{"compound": "MnFe2Co(11-20)", "space_group": "P-6m2", "system": "6.1 Å thick", "method": "MEAM (force field)", "γ_surf [J m-2]": 2.10}
{"compound": "WAl", "space_group": "P4/nmm", "system": "(001) surface, 11.6 Å film", "method": "r2SCAN+SOC", "DOS within ~0.2 eV of EF [states/eV per atom]": 0.151}
{"compound": "TlCoBiCl6(11-20)", "space_group": "P312", "system": "6.7 Å thick", "method": "PBEsol", "electron affinity χ [eV]": 5.32}
{"compound": "FeRhCu2", "space_group": "I-4m2", "method": "PBEsol", "cell length a [angstrom]": 3.674, "length of lattice vector c [angstrom]": 7.142}
{"compound": "La2ScTe2S2", "space_group": "I4/mmm", "system": "neutral N interstitial, 35-atom cell", "method": "HSE06", "DOS within ~0.4 eV of EF [states/eV per atom]": 0.306}
{"compound": "ordered Ta0.5Nb0.5Mo", "space_group": "Cmm2", "method": "PBEsol", "DOS within ~0.2 eV of EF [states/eV per atom]": 0.672, "average Fermi velocity [10⁵ m/s]": 5.979}
{"compound": "Mg2FeGa3", "space_group": "P63/mmc", "system": "neutral Mg-on-Fe antisite, 36-atom cell", "method": "r2SCAN", "mean outward relaxation of the nearest neighbours around the defect [angstrom]": 0.135, "maximum host-atom displacement [angstrom]": 0.142}
{"compound": "Si3CGe2", "space_group": "P3m1", "system": "neutral Ge vacancy (site 2 of 2), 24-atom cell", "method": "PBEsol", "DOS within ~0.4 eV of EF [states/eV per atom]": 0.257}
{"compound": "In3As2Sb(110)", "space_group": "Cmc21", "system": "8.6 Å thick", "method": "HISS+SOC", "calculated Eg (direct) [eV]": 1.706}
{"compound": "CdZn3S2Se2(010)", "space_group": "Cm", "system": "4.0 Å thick", "method": "HSE06", "calculated Eg (direct) [eV]": 3.430}
{"compound": "Rh2Pt(100)", "space_group": "Pnma", "system": "10.8 Å thick", "method": "vdW-DF3-opt1", "DOS within ~0.2 eV of EF [states/eV per atom]": 1.784}
{"compound": "Sr2CaSnTe4", "space_group": "P2/m", "method": "SG4", "calculated electronic band gap [eV]": 1.65}
{"compound": "Cs2CaCl2I2(100)", "space_group": "I4/mmm", "system": "10.8 Å thick", "method": "HSE03", "calculated Eg (direct) [eV]": 4.545}
{"compound": "ordered In0.25Al0.75Sb(010)", "space_group": "Cm", "system": "6.6 Å thick", "method": "r2SCAN", "ionization potential [eV]": 5.08}
{"compound": "Zr5TiZn6", "space_group": "Cmmm", "system": "neutral vacant zirconium site (VZr) (site 3 of 3), relative to the pure elements, supercell of 36 atoms", "method": "PET-OMat-S (machine-learned potential)", "formation energy E_f [eV]": 1.79}
{"compound": "Ir5Co4", "space_group": "I4/mmm", "method": "r2SCAN+rVV10", "remark": "not the ground state; doubtful: it includes the strain energy of another functional's geometry", "formation energy from the elements [eV per atom]": 0.09}
{"compound": "Fe8Al3(10-11)", "space_group": "R-3m", "system": "3.4 Å thick", "method": "PBEsol+SOC", "γ_surf [J m-2]": 2.64}
{"compound": "Nb3Rh", "space_group": "Pm-3n", "method": "HSE06", "formation energy from the elements [eV per atom]": -0.41}
{"compound": "Na3Ca3AlSb4", "space_group": "P63mc", "system": "lutetium incorporated on the calcium sublattice (LuCa), 1-in-12 replacement", "method": "r2SCAN", "calculated largest gap near EF [eV]": 0.528, "calculated HOMO-LUMO gap [eV]": 0.000}
{"compound": "V2W6CN7", "space_group": "P3m1", "system": "phosphorus incorporated on the nitrogen sublattice (P(N)) (site 7 of 7), doped with 14.3% phosphorus", "method": "rev-vdW-DF2", "DOS within ~0.4 eV of EF [states/eV per atom]": 0.448}
{"compound": "CaLaIr", "space_group": "Pnma", "system": "neutral vacant iridium site (VIr), 24-atom supercell", "method": "HSEsol", "DOS within ~0.4 eV of EF [states/eV per atom]": 0.539}
{"compound": "Sr2ZrMnO6", "space_group": "Fm-3m", "method": "TASK", "remark": "not the ground state", "maximum site-projected spin moment [μ_B]": 3.010}
{"compound": "FeCo2Pt(110)", "space_group": "P4mm", "system": "3.7 Å thick", "method": "PBEsol+SOC", "calculated electronic band gap [eV]": 0.00}
{"compound": "Hg2Zn3Se3Te2", "space_group": "Cm", "method": "vdW-DF2", "calculated electronic band gap [eV]": 0.00}
{"compound": "ScGeSbTe4", "space_group": "Cm", "method": "mBJ", "calculated largest gap near EF [eV]": 0.387, "calculated HOMO-LUMO gap [eV]": 0.387}
{"compound": "Mg2Y3Au3In(010)", "space_group": "Amm2", "system": "19.5 Å thick", "method": "r2SCAN", "work function φ [eV]": 3.51}
{"compound": "HfW4O12", "space_group": "I4/mmm", "system": "molybdenum incorporated on the tungsten sublattice (MoW), 1-in-16 replacement", "method": "HSE06", "substitution energy E_sub [eV]": 0.16}
{"compound": "BiSbSe2Te", "space_group": "P21/m", "method": "r2SCAN+D3(BJ)", "formation energy from the elements [eV per atom]": -0.28}
{"compound": "InAl6Sb7", "space_group": "R3m", "method": "HSE06", "calculated largest gap near EF [eV]": 1.446, "calculated HOMO-LUMO gap [eV]": 1.446}
{"compound": "Sc3Ru2Ni(110)", "space_group": "P4/mmm", "system": "9.0 Å thick", "method": "WC", "remark": "doubtful: it includes the strain energy of another functional's geometry", "γ_surf [J m-2]": 2.11}
{"compound": "tricalcium aluminate (Ca3Al2O6)", "space_group": "I4/mmm", "system": "sulfur incorporated on the oxygen sublattice (SO) (next to 1 Al), 1-in-30 replacement", "method": "SevenNet-l3i5 (machine-learned potential)", "substitution energy E_sub [eV]": 3.31}
{"compound": "K4Ba4Hg4Bi3Sb", "space_group": "P-43m", "method": "r2SCAN+D3(BJ)", "remark": "doubtful: it includes the strain energy of another functional's geometry", "formation energy from the elements [eV per atom]": -0.78}